| crystal | symmetry | case | theory | DOS within ~0.4 eV of EF [states/eV per atom] | spin polarisation in the vicinity of the Fermi level [%] | cell spin magnetic moment [Bohr magnetons] | largest on-site spin moment [Bohr magnetons] |
|---|---|---|---|---|---|---|---|
| Cr4ZnCuS8 | I-4m2 | neutral copper on the chromium site, 28-atom cell | vdW-DF-cx | 0.419 | 65.50 | 17.05 | 2.751 |